Simulation summary

Q: What does harmonic transition-state theory on RPBE//rev-vdW-DF2 give for the reaction Cu(hfac)(vtms)* → Cu(hfac)* + vtms* on Al-terminated θ-CuAl2(001) precovered with 21.9 Cu per nm² (1.83 nm² cell, hfac: hexafluoroacetylacetonate, vtms: vinyltrimethylsilane, SiC5H12) (remark: the surface itself rearranges; the layer rearranges into a lower form than its reference; it may split as it lands; counts from the reactant's rearranged layer; the layer is metastable; may be too fast, as any rise to the separated fragments isn't counted; the reactant is unbound in this method, so this means little)?
A: The log10 of the forward rate coefficient in s⁻¹ at 200 °C is 7.5, the log10 of the forward rate coefficient in s⁻¹ at 300 °C is 8.3 and the log10 of the forward rate coefficient in s⁻¹ at 400 °C is 8.9.

Q: What does DFT-r2SCAN give for P on Ge's site next to a vacancy of Ge in alpha-quartz GeO2 (P3121) (charge -1) (remark: such values missed their lab check)?
A: The ΔEB(O 1s) w.r.t. perfect bulk (initial-state approx., 1 atom, 1.3 Å from defect center) is 0.67 eV, the ΔEB(O 1s) w.r.t. perfect bulk (initial-state approx., 1 atom, 1.6 Å from defect center) is -2.56 eV, the ΔEB(O 1s) w.r.t. perfect bulk (initial-state approx., 1 atom, 2.3 Å from defect center) is 0.89 eV, the ΔEB(O 1s) w.r.t. perfect bulk (initial-state approx., 1 atom, 2.7 Å from defect center) is -1.71 eV, the ΔEB(Ge 2p) w.r.t. perfect bulk (initial-state approx., 1 atom, 2.9 Å from defect center) is -0.36 eV and the ΔEB(O 1s) w.r.t. perfect bulk (initial-state approx., 1 atom, 3.1 Å from defect center) is -0.61 eV.

Task: estimate the DD-RSH-CAM result for a chromium-for-gallium substitution in Ga3AlP4 (P-43m) (an ordered alloy) (remark: this method missed its lab check on levels).
Answer: FWHM at 300 K of the luminescence from electron capture by a centre of charge 0 0.27 eV

Task: estimate the PBE0-D4//rev-vdW-DF2 result for solid Mo(hfac)3 (molecular crystal, space group P-3, 6 formula units per primitive cell) (remark: the same calculation in rev-vdW-DF2 missed its lab check on differences between like compounds).
Answer: static energy of sublimation ΔE_sub, phonons and molecular vibrations excluded 110.7 kJ mol⁻¹, estimated sublimation enthalpy ΔH_sub at 298 K (static ΔE_sub − 2RT) 105.8 kJ mol⁻¹ and ΔE_disp (D4 part of the static sublimation energy) 131.9 kJ mol⁻¹

Q: What does transition-state theory on RPBE with r2SCAN+rVV10's prefactor give for a Ga adatom on Pt(100) (remark: the same calculation in r2SCAN+rVV10 missed its lab check on barriers; the prefactor is assumed, and may be tenfold off)?
A: The single-path rate of place exchange between adatom and surface atom at 25 °C is 59000 s⁻¹, the single-path rate of place exchange between adatom and surface atom at 100 °C is 2.4e+06 s⁻¹, the single-path rate of place exchange between adatom and surface atom at 250 °C is 1.7e+08 s⁻¹ and the single-path rate of place exchange between adatom and surface atom at 400 °C is 1.7e+09 s⁻¹.

Q: What does r2SCAN+rVV10 give for a surface Mg atom (bonded to 5 O, and to F of the adsorbate; level with the adsorbate-free surface's top heavy atom; one of 3 alike) beside intact adsorbed hexafluorobutadiene on clean (100) surface of MgO (coverage 0.71 per nm²) (remark: at best metastable, as a reacted form is lower)?
A: The distance from Mg to its nearest bonded O neighbour is 1.99 angstrom, the Mg-O bond length (max) is 2.15 angstrom and the Mg–F bond length to the adsorbate is 2.22 angstrom.

Task: estimate the DFT-r2SCAN result for Sn on Ba's site in rhombohedral BaTiO3 (R3m).
Answer: d_min(Sn–O), q = +2 2.04 angstrom and displacement of Sn from the lattice site in charge state +2 0.87 angstrom

Q: What does r2SCAN+rVV10 give for the etch step *InF3 + *O + HF(g) + H2O(g) → *InF3-F + *O-H + H2O(g) (HF splitting its H-F bond over InF3 and O, with H2O as the proton's relay) on fluorinated (111) surface of bixbyite In2O3 (10.1 F per nm²) (at a site with one In that starts bonded to O at 2.09, O at 2.17, O at 2.29, F at 2.11, F at 2.16 and F at 2.24 Å, 1.78 nm² cell) (remark: the surface has many forms, and lower ones may exist)?
A: The barrier ZPE correction (referenced to the adsorbed initial state) is -0.08 eV, the ΔZPE (separated reactants → TS) is 0.12 eV and the zero-point correction ΔE_ZPE to the adsorption energy of the co-adsorbed reactant pair is 0.20 eV.

Q: What does HSE06 on r2SCAN geometries give for a Ga atom (bonded to 5 O; to 4 O without the defect; 3.93 Å from the defect) at an O vacancy (charge +2; the missing O was bonded to 3 Ga; nearest metals Ga at 1.8 Å, Ga at 1.9 Å, Ga at 3.3 Å, Ga at 3.5 Å and Ga at 3.6 Å) in amorphous In-Ga oxide (In:Ga = 1:5) (remark: such values missed their lab check; a learned potential made the glass; includes a lasting rearrangement of the glass)?
A: The ⁷¹Ga C_Q is 22.3 MHz.

Q: What does HSE06 ΔSCF on r2SCAN+rVV10 geometries give for a Si atom (in Cl3Si; bonded to 3 Cl, and to Ge of the surface) of the adsorbed product of the step Ge-H* + SiCl4 → Ge-SiCl3* + HCl on Ge(100)-(2×1), with one H on each dimer atom (coverage 0.78 per nm²) (remark: not checked against measurements; the product may have lower forms)?
A: The Si 2p3/2 core-level shift with respect to Si bound to 4 Cl atoms in gaseous SiCl4 is -3.24 eV.

Q: What does HSE06 on r2SCAN+rVV10 geometries give for wurtzite Al0.67Sc0.33N with Mg on 8.33% of the cation sites and Si on 8.33% of the cation sites (stress-free, one quasi-random Al24Sc16Si4Mg4N48 cell) (remark: this method missed its lab check)?
A: The calculated bandgap (counting any defect levels) is 3.86 eV.

Q: What does HSE06 ΔSCF on r2SCAN+rVV10 geometries give for a surface Zr atom (bonded to 6 O, and to S of the adsorbate; 1.6 Å below the adsorbate-free surface's top heavy atom) beside intact adsorbed MeSH on hydroxylated monoclinic ZrO2 (-111) facet with 4.5 μ-OH groups per nm² (coverage 0.75 per nm²) (remark: its lab check passed, but had no case like this; its calibration, in a metal, may not carry over; at best metastable, as a reacted form is lower; less sure for a transition metal in a compound)?
A: The binding energy Eb of the zirconium 3d5/2 level with respect to the vacuum level of the surface without adsorbates (calibrated to one measured line) is 185.83 eV.